* 2H-WSe2, N_Se–Ta_W complex, 2H polytype, at the measured lattice, charge 0, Cs symmetry, local vibrational mode: the 2nd highest of 4: GGA-PBEsol harmonic frequency 583 cm-1
* a-Si3N4 surface (4.3 NH2 nm⁻², 4.3 NH nm⁻²), band of the C-H stretch of CH3 bonded to N (the 3rd highest in wavenumber of 3 such; one mode per cell) at the reacting site after the step N-H* + Hf(NMe2)4 → N-Hf(NMe2)3* + HNMe2, 1.2 nm² cell: rev-vdW-DF2 (remark: such values missed their lab check in r2SCAN+rVV10; one small patch, and a learned potential made the glass; the product may have lower forms) harmonic vibrational frequency 2875 cm-1
* a-InGaZnO4 terminated by OH at an areal density of 6.9 nm⁻², loss peak (mostly the bend of OH bonded to Ga and In) in the infrared difference spectrum (after less before, reacting groups only, field normal to the surface, 20 cm-1 line width) of the step O-AlCl2* + H2O → O-AlCl(OH)* + HCl (earlier: AlCl3 monomer binds at O-H and loses Cl as HCl), 1.2 nm² cell: r2SCAN+rVV10 (remark: such values missed their lab check in r2SCAN+rVV10; one small patch, and a learned potential made the glass; noisy force constants; the product may have lower forms) harmonic vibrational frequency 1089 cm-1
* (2×2)-O/Ir(111), 0.25 ML in fcc hollow sites, band of the bend of IrH bonded to 9 Ir (the higher in wavenumber of 2 such; one mode per cell) at the reacting site after the step Pt(MeCp)Me3 → C9H15Pt* + H* (Pt(MeCp)Me3 dissociates at a C-H bond of the ring's methyl), 1.0 nm² cell: r2SCAN+rVV10 (remark: such values missed their lab check in r2SCAN+rVV10; the product may have lower forms) harmonic vibrational frequency 539 cm-1, ω_harm (D in place of H) 382 cm-1